Calculated properties

According to r²SCAN, the N(Ge) defect in diamond-cubic germanium (at the measured lattice, charge +1, atom: N with 4 Ge at 2.12 to 2.13 Å, part of the defect) has a Bader charge of N (ground state) of -1.29 e.
According to DFT-LDA, polar orthorhombic (Pca21) Hf0.5Zr0.5O2 with Ti on 6.25% of the cation sites (stress-free, one quasi-random Hf15Zr15Ti2O64 cell, uniform polarization reversal with oxygen crossing the cation planes, through Pbcm) (remark: the same calculation in r2SCAN+rVV10 missed its lab check; real films switch at far lower fields) has an intrinsic coercive field from the path's steepest slope (forward) of 15.9 MV/cm and an intrinsic coercive field from the path's steepest slope (backward) of 15.9 MV/cm.
At the ωB97M-V//ωB97X-D3(BJ) level, gaseous Ni(C2H5)Cp shows an energy of the triplet relative to the singlet of 7.3 kJ/mol.
According to ωB97M-V//ωB97X-D3(BJ), the gas-phase dissociative electron attachment e⁻ + IrF3(OH) → IrF2(OH) + F⁻ (remark: not checked against measurements) has a thermochemical threshold energy at 0 K of 0.35 eV.
According to r²SCAN, a Zn atom (bonded to 5 O; to 4 O without the defect; 2.48 Å from the defect) at interstitial H (charge -1; as a hydroxyl; nearest metals Zn at 2.3 Å, Zn at 2.5 Å, Ga at 2.6 Å, Zn at 2.6 Å and Ga at 2.7 Å) in amorphous InGaZnO4 (remark: not checked against measurements; a learned potential made the glass; metals trap two of the electrons, and in HSE06 such forms are almost never as stable as charge +1; without the cell's charged background, about 0.2 eV higher per unit of positive charge; with the core hole its sign may differ) has an initial-state Zn 1s binding-energy shift (relative to its element's mean in the defect-free film) of -0.10 eV and an initial-state Zn 1s binding-energy shift (relative to the same atom without the defect) of -0.36 eV.
According to r²SCAN, an O atom (bonded to 1 In and 2 Ga; 3.63 Å from the defect) at interstitial H (charge -1; as a hydroxyl; nearest metals Ga at 2.3 Å, Ga at 2.4 Å, In at 2.6 Å, Ga at 2.8 Å and Ga at 3.0 Å) in amorphous In-Ga oxide (In:Ga = 1:5) (remark: not checked against measurements; a learned potential made the glass; metals trap two of the electrons, and in HSE06 such forms are almost never as stable as charge +1; without the cell's charged background, about 0.2 eV higher per unit of positive charge; with the core hole its sign may differ) has an initial-state O 1s binding-energy shift (relative to its element's mean in the defect-free film) of 0.27 eV and an initial-state O 1s binding-energy shift (relative to the same atom without the defect) of -0.47 eV.
According to r2SCAN+rVV10//rev-vdW-DF2, the conversion of H2O* and Cl* to HCl* and OH* on the mixed Mo–N termination of β-Mo2N(001) (remark: not checked against measurements) has a reaction energy (each species adsorbed separately) of 1.43 eV.
According to RPBE//r2SCAN+rVV10, tricarbonyl(cycloheptatriene)molybdenum adsorbed on bare Pt(111) (1.07 nm² cell) (remark: not checked against measurements; a lower, reacted state exists; crowded by its periodic images; its electronic state is in doubt; the adsorbed molecule has a nearly broken bond) has a molecular adsorption energy (negative if bound) of -0.64 eV.
According to scalar-relativistic LDA, the He + La system (two neutral atoms in free space) (lowest electronic state found, relative to the separate atoms) (remark: not checked against measurements) has an interaction energy (2.4 Å apart) of 0.097 eV, an interaction energy (2.6 Å apart) of 0.078 eV, an interaction energy (2.8 Å apart) of 0.069 eV, an interaction energy (3 Å apart) of 0.056 eV and an interaction energy (3.25 Å apart) of 0.038 eV.
According to LC-ωPBE-D3(BJ)/SMD//B3LYP-D4 with no outer waters, the aqueous conversion of [MoO3(C2O4)]²⁻ (distorted trigonal bipyramidal, singlet, ligand bound by 2 carboxyl O) to [MoO3(C2O4)(H2O)]²⁻ (octahedral, singlet, ligand bound by 2 carboxyl O) (balanced by liquid water; ligand, in any protonation state: oxalate) (remark: not checked against measurements) has a standard Gibbs energy change at 25 °C of 11.2 kJ/mol.
At the r2SCAN+rVV10//rev-vdW-DF2 level, HfCl4 adsorbed on Si-terminated HfSi(210) (axes b < c < a) (remark: the same calculation in rev-vdW-DF2 missed its lab check on binding energies) shows a harmonic free energy of adsorption at 10 Pa (200 °C) of -1.49 eV, a harmonic free energy of adsorption at 10 Pa (300 °C) of -1.21 eV and a harmonic free energy of adsorption at 10 Pa (400 °C) of -0.94 eV.
According to RPBE//rev-vdW-DF2, the reaction Mo((CH3)3CN)(N(CH3)2)* → Mo(N(CH3)2)* + (CH3)3CN* on Si-terminated Mo5Si3(110) (remark: a ligand is bound by another atom than usual; no saddle was found on the path; the top lies below the separated reactants or products) has an energy of the proposed path's top above the adsorbed reactant of -0.16 eV.
At the G0W0@r2SCAN + r2SCAN relaxation energies level, the Ti(C) defect in 3C-silicon carbide (remark: less sure for a partly filled d or f shell; a lower state may be missing; not converged with the cell's size; not checked against measurements) shows a transition level above valence band (+2/+1) of 1.78 eV and a transition level above valence band (+1/0) of 2.18 eV. As measured, SiC (4H, P63mc) has a defect level below the conduction band of 0.13 eV (for Ti, donor, shallower of two levels).
At the r2SCAN-D4//ωB97X-D3(BJ) level, gaseous HfF(NH2) (name: amidofluorohafnium) (remark: not checked against measurements) shows an anion vertical detachment energy of 0.64 eV.
According to transition-state theory on HSE06-D3(BJ)//r2SCAN+rVV10, the reaction H* + H* → H2(g) (recombinative desorption) at neighbouring atoms of two dimers in one row (Si-H and Si-H) on H-covered Si(001)-(2×1) with one Ga atom as the other half of the first atom's dimer (no H on Ga, 2.36 nm² cell) (remark: r2SCAN+rVV10 missed its lab check on barriers) has a log10 of the rate constant of crossing the barrier in s⁻¹ (400 °C) of -2.5, a log10 of the rate constant of crossing the barrier in s⁻¹ (600 °C) of 1.4, a log10 of the rate constant of crossing the barrier in s⁻¹ (800 °C) of 3.8 and a log10 of the rate constant of crossing the barrier in s⁻¹ (1000 °C) of 5.5.
At the rev-vdW-DF2 on r2SCAN+rVV10 geometries level, single Mn atom on freestanding 1H-WS2 monolayer with two adjacent S column vacancies (four S atoms missing) (remark: not checked against measurements; assumes that the spin changes freely) shows a barrier to pass through the sheet from where it lands of 2.08 eV.
At the HSE06 on r2SCAN geometries level, an O atom (bonded to 3 Ga; 3.78 Å from the defect) at an O vacancy holding one H (charge +1; as H on metal; the missing O was bonded to 3 Ga; nearest metals Ga at 1.8 Å, Ga at 2.0 Å, Ga at 2.0 Å, Zn at 3.2 Å and Ga at 3.4 Å) in gallium zinc oxide (amorphous, 5 Ga per 1 Zn) (remark: such values missed their lab check; a learned potential made the glass; includes a lasting rearrangement of the glass) shows a quadrupole coupling C_Q of ¹⁷O of 5.64 MHz.
According to r2SCAN + T-matrix and Boltzmann transport, the Mo(Al) defect in wurtzite aluminum nitride (P6_3mc) (charge +1, 2 unpaired electrons, no free-carrier scattering, 1e20 defects/cm³, 300 K, relaxation-time approximation) (remark: this method missed its lab check on dopants that give free carriers; the defect's scattering is probably a little low; leaves out scattering by the defect's spin or reorientation) has a phonon frequency (below which 50% of the heat is carried) of 5.9 THz and a phonon mean free path (below which 50% of the heat is carried) of 81 nm.
At the r²SCAN level, the Sc(Al) defect in scandium trialuminide (Al3Sc) (Pm-3m) shows a relaxation volume (108-site supercell) of 11.7 Å³ and a Bader charge of the antisite Sc atom of 1.22 e.
According to PBE0-D3(BJ)/SMD//B3LYP-D4, the water-induced splitting of the Si–N linkage of Si(NH2)2F-NHSiH3 (a molecular model of silicon nitride) in aqueous media (2 further explicit waters, in pure water, associative path) (remark: this method missed its lab check) has a Gibbs energy of the fourth intermediate relative to the separated reactants (adduct, 25 °C) of 8.7 kJ/mol, a Gibbs energy of the fifth transition state relative to the separated reactants (Si-N breaks, 25 °C) of 29.6 kJ/mol and a Gibbs energy of the product complex relative to the separated reactants (25 °C) of -58.7 kJ/mol.
According to r2SCAN+rVV10, 3-atom In cluster on H-covered Si(100)-(2×1), each dimer atom bearing one H (remark: this method missed its lab check; reactions weren't searched for, so a lower one may exist) has an energy of a form that breaks surface bonds, relative to the lowest intact form of -0.35 eV.
At the r2SCAN+rVV10 level, polar orthorhombic (Pca21) HfO2 with Ti on 6.25% of the cation sites ((111) film at 0% biaxial strain, one quasi-random Hf30Ti2O64 cell, uniform polarization reversal with oxygen crossing the cation planes, through Pbcm) shows a mean travel of the anions relative to the cations of 0.691 Å and an effective charge of an anion over its travel of -2.04 e.
According to B2GP-PLYP-D3(BJ)//ωB97X-D3(BJ), the gas-phase dissociative ionization e⁻ + MePO3H2 → CH3P(O)OH + OH⁺ + 2 e⁻ (parent molecule: methylphosphonic acid) (remark: not checked against measurements) has a thermochemical threshold energy at 0 K of 17.97 eV.
At the HSE06 on r2SCAN geometries level, an In atom (bonded to 7 O; 3.91 Å from the defect) at an O vacancy holding two H (charge +2; as one H on metal and a hydroxyl; the missing O was bonded to 1 In and 3 Zn; nearest metals Zn at 1.8 Å, In at 2.0 Å, Zn at 2.4 Å, Zn at 2.4 Å and In at 3.6 Å) in non-crystalline In–Ga–Zn oxide with [In]:[Ga]:[Zn] = 5:1:6 (remark: such values missed their lab check, which had only other elements; a learned potential made the glass; includes a lasting rearrangement of the glass) shows a quadrupole coupling C_Q of ¹¹⁵In of 192 MHz.